{"formula": "YbFe₄Ge₂", "sg": "P4₂/mnm", "xc": "PET-OMat-S (machine-learned potential)", "E_f [eV per atom]": -0.31}
{"formula": "Ca₃Tl₄Al₂", "sg": "C2/m", "xc": "BEEF-vdW", "reflectance at 589 nm [%]": 65.45, "real part of the complex refractive index at 589 nm": 2.811, "extinction coefficient κ (λ = 589 nm)": 4.245, "real part of the complex refractive index at 193 nm": 0.470, "extinction coefficient κ (λ = 193 nm)": 1.734}
{"formula": "CaCuAs", "sg": "P-62m", "xc": "MACE-MPA-0 (machine-learned potential)", "remark": "without LO-TO splitting", "maximum zone-center phonon frequency (no LO-TO splitting) [cm⁻¹]": 262}
{"formula": "Sc2FePt", "sg": "Fm-3m", "case": "Ni substituting for Fe, 1 in 8", "xc": "vdW-DF2", "remark": "doubtful: the run may have ended in a false, metastable or unconverged electronic or spin state", "energy of substitution [eV]": -0.94}
{"formula": "Ni2AuIn2", "sg": "P3m1", "case": "Cu substituting for Ni (next to 6 Au, 2 In and 3 Ni), 1 in 12", "xc": "r2SCAN", "density of states within about 0.4 eV of the Fermi energy [states/eV per atom]": 0.505}
{"formula": "CrCo5", "sg": "Amm2", "case": "(010) surface, 3.7 Å film", "xc": "r2SCAN", "calculated electronic band gap [eV]": 0.00}
{"formula": "Ir₅Rh(1 1 0)", "sg": "Amm2", "case": "d_slab = 3.5 Å", "xc": "BLYP", "remark": "doubtful: it includes the strain energy of another functional's geometry", "surface energy σ [J/m^2]": 2.11}
{"formula": "Nb₄CrN₅(0 0 1)", "sg": "I4/m", "case": "d_slab = 4.3 Å", "xc": "r2SCAN+rVV10", "surface energy σ [J/m^2]": 1.56}